RPBE//rev-vdW-DF2 predicts that Al(CH3CH(CH2)CH3)3 adsorbed on Al-terminated RuAl(100) precovered with 14.9 Al per nm² (1.61 nm² cell) (remark: the same calculation in rev-vdW-DF2 missed its lab check on clean surfaces; an adsorbed state may be short-lived; the layer is metastable; it binds differently on the clean surface) has an E_ads − E_ads(clean surface), positive if weaker of 0.09 eV.
r2SCAN+rVV10 gives one H2 molecule in Si36N22C28H54 model of a-SiCN:H at 39 at% H (lowest-energy interstitial site of one cell, centre 2.32 Å from the nearest pristine host atom, shortest nonbonded contact H···H 2.29 Å) (remark: not checked against measurements; the glass is a bond-switching model) a dissolution energy (referenced to the free gas, negative if favorable) of -0.10 eV and a ZPE correction to E_sol of 0.07 eV.
r2SCAN meta-GGA predicts that N vacancy close to the GaN(0001)/Al2SiO5 interface (1.5 Å into the GaN from interface 1, the Ga face, (0001), of GaN against Al2SiO5, total charge +2, reaction: H in the N vacancy → the vacancy + H on a nearby anion) (remark: one path at one site in one model; only H's modes are counted; not checked against measurements) has a vibrational zero-point term in the forward activation barrier for ¹H of -0.049 eV, a ZPE correction to the forward barrier (D) of -0.034 eV, a ΔZPE of the reverse barrier with hydrogen of -0.196 eV, a zero-point vibrational energy correction to the reverse activation barrier, deuterium isotope of -0.138 eV, a ZPE correction to the reaction energy (H) of 0.147 eV and a ZPE correction to ΔE_rxn with D in place of H of 0.104 eV.
r2SCAN ΔSCF on r2SCAN+rVV10 geometries predicts that a surface Al atom (bonded to 4 O; 2.4 Å below the adsorbate-free surface's top heavy atom) beside reacted TiCl4 (split into Cl3Ti (on Al and O) and Cl (on Al)) on bare, unpassivated amorphous Al2O3 (surface coverage 0.90 nm⁻²) (remark: its lab check passed, but had no case like this; one small patch, and a learned potential made the glass; its calibration, in a metal, may not carry over; other products may be lower) has an Al 2p3/2 binding energy (referenced to the vacuum level of the adsorbate-free surface, calibrated to one measured line) of 80.41 eV.
HSE06 hybrid DFT predicts that Si on Hf's site in HfO2 (space group Pca21) (charge +1, spin 1/2, about C1 symmetry, nucleus: O with 1 Si at 1.87 Å and 2 Hf at 2.10 to 2.23 Å, 2.23 Å from the atom with the most spin) (remark: the electron may be partly the host's own) has a ¹⁷O principal hyperfine coupling constant (smallest in magnitude) of -8.20 MHz, a ¹⁷O principal hyperfine coupling constant (middle by magnitude) of -8.82 MHz, a ¹⁷O principal hyperfine coupling constant (largest in magnitude) of -131 MHz and a core-polarization contribution to the ¹⁷O isotropic hyperfine coupling constant of 34.7 MHz.
HSE06 hybrid DFT gives C on O's site next to C on O's site in monoclinic ZrO2 (space group P21/c) (in its lowest form at each charge) (remark: not checked against measurements) a relaxation volume in charge state +1 with the Fermi level at the valence band maximum of 2.4 Å³ and a relaxation volume ΔV_rel of the +1 charge state, Fermi energy at the conduction band edge of 1.8 Å³.
BEEF-vdW + harmonic transition-state theory on rescaled rev-vdW-DF2 geometries and vibrations predicts that near-surface O diffusion into the Si-terminated C54-TiSi2(111) slab (axes a < b < c, 1.5 O atoms/nm², from its most stable site up to 2.15 Å deep to that 2.15 to 4.3 Å deep) (remark: not checked against measurements; the clean surface is partly reconstructed) has a log₁₀(k/s⁻¹) at 200 °C of 6.9, a log₁₀(k/s⁻¹) at 300 °C of 8.0 and a log₁₀(k/s⁻¹) at 400 °C of 8.8.
HSE06 hybrid DFT gives an N dangling bond (backed by two Si) near the interface of Si3N4 on the polar faces of Al0.25Ga0.75N (2.7 Å into the amorphous Si3N4 from interface 1, the metal face, (0001), of Al0.25Ga0.75N against Si3N4, total charge 0, reaction: N• + H2 → N-H + H) (remark: one path at one site in one model; the dangling bond's spin starts on another atom; the released atom ends up bonded, not free; more than one step, with one saddle converged; not checked against measurements) an E_TS − E(DB⁰) − E(H2, gas) of 1.05 eV.
LAK on r2SCAN geometries gives an In atom (bonded to 6 O; 2.73 Å from the defect) at interstitial H (charge -1; as a hydroxyl; nearest metals Zn at 2.3 Å, Zn at 2.5 Å, Zn at 2.7 Å, In at 2.7 Å and In at 2.8 Å) in amorphous phase of In-Ga-Zn-O with 4:2:3 cation stoichiometry (remark: such values missed their lab check, which had only other elements; a learned potential made the glass; it may ionize in a larger cell; metals trap two of the electrons, and in HSE06 such forms are almost never as stable as charge +1) a ¹¹⁵In nuclear quadrupole coupling constant (C_Q) of -161 MHz.
BEEF-vdW on rescaled rev-vdW-DF2 geometries predicts that a single germanium solute atom on a substitutional site 2.2 Å below the (110) surface of tungsten (remark: the same calculation in rev-vdW-DF2 missed its lab check on pure metals) has a Ge-for-W substitution energy vs. solid germanium and tungsten of 1.38 eV and an energy change on moving the impurity to this site from an equivalent site 4.4 Å below the surface of 0.16 eV.
r2SCAN meta-GGA predicts that a Zn atom (neighbours O at 1.83, 1.88 and 1.88 Å; nearest metal Zn at 2.95 Å; 2.43 Å from the defect) at an O vacancy (charge +2; the missing O was bonded to 2 In and 1 Zn; nearest metals Zn at 2.4 Å, Zn at 2.8 Å, In at 2.9 Å, Ga at 3.9 Å and Zn at 4.0 Å) in underdense amorphous InGaZnO4 of density 4.75 g/cm³ (remark: such values missed their lab check; a learned potential made the glass; includes a lasting rearrangement of the glass) has a ⁶⁷Zn NQCC (C_Q) of 54.5 MHz and a quadrupolar asymmetry parameter η_Q of 0.33.
r2SCAN+rVV10 gives an O atom (bonded to 2 H, and to Mg of the surface; donating an H bond to O) of intact adsorbed H2O on bare MgO (100) substrate (surface coverage 0.71 nm⁻²) a min. O-H bond distance of 0.96 Å, a length of the longest oxygen–hydrogen bond of 1.00 Å, a d(O–Mg_surf) of 2.19 Å, a length of the hydrogen bond donated to oxygen, measured between H and the acceptor of 1.76 Å and a height z (z = 0 at the top heavy atom of the adsorbate-free surface) of 2.2 Å.
transition-state theory on HSE06-D3(BJ)//r2SCAN+rVV10 predicts that the reaction O-H* + AlMe3 → O-AlMe2* + CH4 (AlMe3 = trimethylaluminium) at a full inhibitor layer of bis(dimethylamino)dimethylsilane (bound by SiMe2(NMe2)2 + H* → SiC4H12N* + C2H7N; 2.1 per nm²), less one molecule per cell, on non-crystalline SiO2 with 4.1 surface OH groups per square nanometer (A = 1.45 nm², P = 10 Pa) (remark: not checked against measurements; one patch of a glass that a learned potential made; the reference layer relaxed to a lower form; the slab has a lower form; with estimated vibrations) has an Arrhenius activation energy at 250 °C, relative to the adsorbed state of 0.73 eV, a base-10 logarithm of the unimolecular rate constant from the adsorbed state in s⁻¹ at 250 °C of 6.1, a log10(k_rev/s⁻¹) at 250 °C of -4.0, an Arrhenius activation energy for desorption of the gaseous product at 250 °C of 0.07 eV, a log10(k_des/s⁻¹) of the gaseous product at 250 °C of 12.2 and a log10 γ (γ = reaction probability per collision) at 250 °C of -1.0.
PBE0-D3(BJ)//ωB97X-D3(BJ) gives the gas-phase ion-pair formation e⁻ + Rh(SiH3)(CO)4 → Rh(SiH3)(CO)3⁻ + CO⁺ + e⁻ (remark: not checked against measurements) a thermochemical threshold at 0 K of 13.15 eV.
r2SCAN meta-GGA predicts that an In atom (bonded to 5 O; to 6 O without the defect; 3.60 Å from the defect) at an O vacancy (charge +2; the missing O was bonded to 1 In and 2 Ga; nearest metals Ga at 2.1 Å, In at 2.4 Å, Ga at 2.6 Å, In at 3.3 Å and In at 3.3 Å) in amorphous indium-gallium oxide (2:1 In:Ga) (remark: not checked against measurements; a learned potential made the glass; without the cell's charged background, about 0.2 eV higher per unit of positive charge; with the core hole its sign may differ) has an initial-state chemical shift of the In 1s binding energy from its mean in the defect-free film of 0.35 eV and an In 1s BE shift (initial state only, same atom, defective minus pristine) of -0.03 eV.
r2SCAN meta-GGA predicts that polar orthorhombic (Pca21) Hf0.5Zr0.5O2 with Sr on 3.12% of the cation sites and compensating vacancies on 1.56% of the O sites (σ = 0, Zr16Hf15SrO63 SQS (one configuration), monodomain, direction 1 = longest axis, direction 3 = +P defined from the fluorite structure) (remark: not checked against measurements) has an elastic constant C44 of 87 GPa, an elastic constant C55 of 80 GPa and an elastic constant C66 of 115 GPa.